Computed values

We ran MACE-MPA-0+D3(BJ) (machine-learned potential) on Lu4S3O4 (space group Amm2, orthorhombic) and found that its formation energy is -3.1 eV per atom.
When RbMgSbCl6 (space group P312, trigonal) is calculated with AM05, the formation energy is -1.4 eV per atom.
We ran DFT-LDA on ScGe2InSeS4 (space group Cm) and found that its formation energy is -0.8 eV per atom.
We ran r2SCAN+D3(BJ) on CuAgCdGeS2Te2 (space group P1) (remark: doubtful: it includes the strain energy of another functional's geometry) and found that its formation energy is -0.3 eV per atom.